Computed values

At the r2SCAN+rVV10 level, recoil-free γ-ray resonance absorption by antimony-121 in C₂₄H₂₄Cl₆Sb (space group P1̄, triclinic) shows an isomer shift against InSb (Sb) of 4.80 mm/s, a quadrupole coupling (Sb) of 0.63 mm/s, a field gradient Vzz (Sb) of 1.43 ×10²¹ V/m² and a field gradient's asymmetry (Sb) of 1.

According to r²SCAN, Zr4AuC2As (space group P-6m2) has an interband ε2 (3 eV) of 15 and an interband ε2 (5 eV) of 8.2.

According to r²SCAN, MgAg₅Sn (space group C2/c, monoclinic) has a states at the Fermi level per eV per atom of its element (Ag 4d) of 0.039, a states at the Fermi level per eV per atom of its element (Sn 5s) of 0.068 and a states at the Fermi level per eV per atom of its element (Sn 5p) of 0.56.

At the r²SCAN level, Ta₂Co₁₂P₇ (space group P6̄, hexagonal) (remark: metallic, and in good metals electrons carry most of the heat) shows a bulk over shear modulus of 2.20, a longitudinal sound speed of 6.59 km/s, a transverse sound speed of 3.51 km/s, a mean sound speed of 3.92 km/s, a Debye temperature of 522 K and a minimum lattice thermal conductivity of 1.5 W/(m K).

At the r²SCAN level, La₃NiPt₂Sn₃ (space group P6̄2m, hexagonal) shows a reflectance (450 nm) of 48 %, a reflectance (550 nm) of 48 %, a reflectance (633 nm) of 53 % and a reflectance (650 nm) of 53 %.

At the r2SCAN+rVV10 level, Sn2AsTe (space group R-3m) shows a bulk modulus of 59 GPa.

According to r²SCAN, LaSc₂Pd₄Zn (space group R3̄m, rhombohedral) has a quadrupole coupling size (Sc) of 19.0 MHz and a highest NQR line (Sc) of 4.07 MHz.

At the r2SCAN+U+rVV10 level, VI₂Br (space group Amm2, orthorhombic) shows a largest spin moment within a sphere of 1.85 μB.